Simulation summary

Ba5SrLu4O10Te2 (I4mm, tetragonal)
functional: PBEsol
enthalpy of formation: -2.99 eV per atom

Ru3Ir (Pmmn, orthorhombic)
functional: HSE06
electronic DOS in a window of about ±0.2 eV centered on the Fermi energy: 0.659 states/eV per atom

Ti5Ga2Sn (Fmmm, orthorhombic), Sn-site Sb, 1 in 4
functional: HSE06
substitution energy E_sub: -0.71 eV

CaCu2Si (P6_3/mmc, hexagonal), Cu-site Zn, 1 in 16
functional: HSE12s
remark: doubtful
electronic DOS in a window of about ±0.4 eV centered on the Fermi energy: 0.241 states/eV per atom

Cu2CdGeS3Te (Cm, monoclinic), Cu-site Pb, 1 in 8
functional: HSE06
remark: doubtful: it includes the strain energy of another functional's geometry
substitution energy E_sub: 1.75 eV

La4HfAs5 (I4), (100) surface, 18.8 Å film
functional: HISS
remark: doubtful
electronic DOS in a window of about ±0.2 eV centered on the Fermi energy: 0.234 states/eV per atom

Lu4PdAuCu2 (Pm, monoclinic)
functional: PET-OMat-S (machine-learned potential)
bulk modulus K: 86 GPa

MoSeTe (Imm2, orthorhombic), two-dimensional crystal, 1 layer
functional: rVV10
theoretical electronic band gap: 1.12 eV

CuCo2Ge2 (P2/c), In substituting for Ge (9-fold site), 1 in 12
functional: r2SCAN
substitution energy E_sub: 0.56 eV

Sr5Pt2Sn (Fmmm), Zn substituting for Pt, 1 in 8
functional: PET-OMat-S (machine-learned potential)
substitution energy E_sub: 1.43 eV

Ta6WC7 (C2/m, monoclinic), neutral antisite W on the Ta sublattice (site 1 of 3), 56-atom cell, from the pure elements
functional: r2SCAN
remark: doubtful
defect formation energy: 1.88 eV

Na2HgSe2 (I4/mmm, tetragonal), (110) slab, 9.0 Å film
functional: MACE-MPA-0 (machine-learned potential)
surface energy γ: 0.17 J m-2